Calculated properties

Calculations on tetragonal BaAu3In (I4mm) with LDA yield an E_form of -0.46 eV per atom.

Calculations on hexagonal Be (P6_3/mmc) (sheared by +3.6% between the [0001] and [11-20] axes) with r2SCAN yield an electrical resistivity at 300 K of 3.4 μΩ cm. When unstrained Be (P63/mmc) is measured, the resistivity is 4 μΩ cm (298 K, conductivity).

With r2SCAN, we obtain for Hf2MoVN2 (Pm) a λe-ph of 0.433 and an electronic mean free path ℓ at 300 K of 3.987 nm.

Calculations on tetragonal CoNi5 (P4/mmm) with PBEsol (remark: without LO-TO splitting) yield a highest optical phonon frequency at Γ of 300 1/cm.

With PBEsol, we obtain for orthorhombic In2Ga4AlP7 (Imm2) an average electron effective mass of 0.28 m₀.

Calculations on orthorhombic TaNi5 (Cmmm) with MS-B86bl yield a calculated energy gap of 0.00 eV.

Calculations on hexagonal ZrS2 (P6_3mc) (+1% [11-20] uniaxial strain) with r²SCAN+D3(BJ) yield a frequency of the lowest Γ-point optical mode (negative values denote imaginary frequencies) of 23.48 1/cm.

With HSE06, we obtain for monoclinic ordered Ge0.25Si0.75 (P2/m) a V/N of 20.7 Å^3/atom.

Calculations on hexagonal PF5 (P6_3/mmc) (P = 0.5 GPa) with HSE06+D3 yield a V/N of 13.1 Å^3/atom.

With PET-OMAD-S (machine-learned potential), we obtain for BePbSb2 (I-42d) a stiffness matrix element C44 of 28.13 GPa, a maximum zone-centre vibrational frequency of the computational cell of 494.1 1/cm, a ν_VRH of 0.303, a polycrystalline longitudinal sound velocity of 3.340 km/s, a S-wave velocity of the polycrystalline material of 1.775 km/s and an elastic Debye temperature θD of 193.2 K.

Calculations on cubic Zr3TaC (Pm-3m) with r2SCAN yield an E_form of -0.23 eV per atom.

With HSE06, we obtain for Zn2SeTe (P3m1) a calculated Eg (direct) of 1.439 eV. In experiments on ZnSe0.5Te0.5 (alloy, F-43m), the band gap is 2.3 eV.